- RbTlHfF6 (space group P312, trigonal): PET-MAD-S 1.6 (machine-learned potential) (remark: without LO-TO splitting) highest-frequency Γ mode without LO–TO splitting 567 1/cm
- LiC2O2 (space group C2/m, monoclinic), under biaxial strain of -1% in the (010) plane: HISS (remark: without LO-TO splitting) highest-frequency Γ mode without LO–TO splitting 1967 1/cm
- LiLaS2 (space group R3m, rhombohedral): GGA-PBEsol (remark: without LO-TO splitting) highest-frequency Γ mode without LO–TO splitting 291 1/cm
- In2Al2N3P (space group Cm), +1% uniaxial strain along [001]: PET-OMat-S+D3(BJ) (machine-learned potential) (remark: without LO-TO splitting) highest-frequency Γ mode without LO–TO splitting 676 1/cm
- In2Al3PAs4 (space group I-4m2): r²SCAN (remark: without LO-TO splitting) highest-frequency Γ mode without LO–TO splitting 412 1/cm
- Ti (space group P6/mmm), +2.4% uniaxial strain along [1-100]: SG4 (remark: without LO-TO splitting) highest-frequency Γ mode without LO–TO splitting 225 1/cm
- Rb2NbSeI2Br3 (space group Fmm2, orthorhombic): GGA-PBEsol (remark: without LO-TO splitting) highest-frequency Γ mode without LO–TO splitting 337 1/cm
- SrIn2PbCl6 (space group R3, rhombohedral): PET-MAD-S 1.6 (machine-learned potential) (remark: without LO-TO splitting) highest-frequency Γ mode without LO–TO splitting 241 1/cm